clean m-HfO2(-111), C atom (bonded to 3 H and C) of intact adsorbed Pt(MeCp)Me3, adsorbed at a surface density of 0.76 × 10¹⁴ per cm² / r²SCAN ΔSCF on r²SCAN+rVV10 geometries (remark: not checked against measurements) / core-level C 1s binding-energy shift (relative to C bonded to 3 H and C in gaseous Pt(MeCp)Me3): -0.47 eV / initial-state part of the C 1s shift (relative to C bonded to 3 H and C in gaseous Pt(MeCp)Me3): 0.43 eV / final-state (screening) part of the C 1s shift (relative to C bonded to 3 H and C in gaseous Pt(MeCp)Me3): -0.90 eV
Sn_1 on Rh(111) / PBEsol / nearest-neighbour distance to Rh at the saddle point for the most facile hop: 2.56 angstrom / Δz from the clean surface's topmost atom, at the saddle point of the hop with the lowest activation energy: 2.16 angstrom / Bader charge at the transition state for the most favourable hop: 0.55 e / adatom spin moment magnitude (Hirshfeld) at the lowest-barrier hopping saddle point: 0.00 Bohr magnetons
Hf at the Σ5 (001) twist boundary in body-centred cubic Mo, one solute per 0.99 nm² of boundary area / RPBE (remark: the same calculation in r2SCAN missed its lab check) / segregation energy at the most stable site, relative to a substitutional site in bulk Mo (negative = favorable segregation): -0.44 eV
GaN(0001) with three F for every four top Ga atoms, ligand transfer F* + SiCl2(CH3)2 → Cl* + SiFCl(CH3)2, which hands Cl to a top Ga atom (originally bonded to 3 N and 3 F), A = 1.40 nm² per surface cell / r²SCAN+rVV10 (remark: other bonds change too; the polar slab has an unscreened field) / Cl-Ga separation at the saddle point (bond formed in the reaction): 2.25 angstrom / Si-F separation at the saddle point (bond formed in the reaction): 2.04 angstrom / interatomic Si-Cl distance in the activated complex (bond cleaved by the reaction): 2.54 angstrom / lower bound on ν‡, the imaginary frequency at the saddle point: 86 cm-1
pristine Al(111), Cl atom (bonded to Al of the surface) of the adsorbed product of the step TaCl5 → TaCl4* + Cl*, adsorbed at a surface density of 0.91 × 10¹⁴ per cm² / RPBE ΔSCF on r²SCAN+rVV10 geometries (remark: not checked against measurements; the product may have lower forms) / ΔEB(Cl 2p3/2) + Φ(adsorbate-free surface), relative to the average over 5 Cl bonded to Ta in gaseous TaCl5: -3.82 eV
bixbyite Y2O3(111) − 0.5 O/nm² + 0.5 S/nm² (exchange on the bare surface), A = 1.94 nm² per surface cell / r²SCAN+rVV10 / mean net atomic charge (Bader) of added S with 3 Y neighbors: -1.39 e / mean S-Y bond length for added S bonded to 3 Y: 2.695 angstrom
low-density a-InGaZnO4 (ρ = 5.53 g/cm³), O atom (bonded to 3 In; 2.94 Å from the defect) at an O vacancy with one H 3.2 Å away (charge -1; as H on metal; the missing O was bonded to 3 In and 1 Ga; the metals nearest to the vacant site are Zn at 1.4 Å, In at 1.8 Å, In at 2.3 Å, Ga at 3.0 Å and Ga at 3.5 Å) / LAK on r²SCAN geometries (remark: such values missed their lab check; a learned potential made the glass; metals trap two of the electrons, and in HSE06 such forms are almost never as stable as charge +1; includes a lasting rearrangement of the glass) / electric quadrupole coupling constant C_Q of the O-17 nucleus: 4.75 MHz
alpha-quartz SiO2 in P3221, interstitial B, net spin 1 μB at charge +2 and 0 μB at charge +1, in a metastable form at charge +1 / HISS (remark: one charge is never the lowest (negative U); one vibration describes it poorly; such barriers missed their lab check, and real ones can be far lower) / classical thermal barrier for electron capture from the 1D configuration-coordinate model, starting charge state +2: 1.67 eV / non-radiative electron-capture barrier by Marcus theory, starting from charge state +2: 0.17 eV / classical hole trapping barrier from configuration-coordinate potential energy curves, defect charge +1 before capture: 0.18 eV / Marcus barrier for valence-band hole capture by the +1 charge state: 0.18 eV
amorphous In-Ga-Zn oxide (In:Ga:Zn = 1:4:1), Ga atom (with a share of the trapped electrons; neighbours O at 1.88, 1.90, 2.05 and 2.14 Å; nearest metal Ga at 2.44 Å; 3.93 Å from the defect) at an O vacancy holding one H (charge -1; as H on metal; the missing O was bonded to 1 In, 2 Ga and 1 Zn; nearest metals Ga at 1.7 Å, Zn at 2.1 Å, In at 2.3 Å, Ga at 2.6 Å and Ga at 3.4 Å) / r2SCAN (remark: a learned potential made the glass; metals trap two of the electrons, and in HSE06 such forms are almost never as stable as charge +1; includes a lasting rearrangement of the glass) / increase in s-electron count within the atomic sphere relative to the same atom without the defect: 0.12
Ge(100)-(2×1), with one H on each dimer atom, etch step (*Ge)2(*GeH)GeH + HF(g) + H2O(g) → (*Ge)2GeHF + *GeH2 + H2O(g) (HF breaking the Ge-Ge dimer bond, with H2O as the proton's relay), 1.28 nm² cell / transition-state theory on r²SCAN+rVV10 (remark: this method missed its lab check on barriers) / common logarithm of the rate coefficient in s⁻¹ for crossing the barrier from the adsorbed state at 25 °C: -12.3 / common logarithm of the rate coefficient in s⁻¹ for crossing the barrier from the adsorbed state at 600 °C: 4.0
oxygen interstitial near the heterointerface of an amorphous Al2O3 film on amorphous SiO2, 0.5 Å into the amorphous Al2O3 from interface 2, bonded to 1 O + 1 Si at charge +1, bonded to 1 Al + 1 Si at charge -2, Fermi level at the VBM of amorphous Al2O3, against O2 molecules / HSE06 (remark: one site in one model; not converged with the cell's size; not checked against measurements) / E^f (q = +1): 0.13 eV
the reaction CH3CH2OH* → CH3CH2O* + H* on Ir(111) precovered with 7.8 CO per nm², 1.03 nm² cell / RPBE//rev-vdW-DF2 (remark: the layer rearranges into a higher form than its reference, and a lower one may exist; any barrier to entering the layer is left out) / energy of the activated complex relative to the reactant in the gas phase: 1.60 eV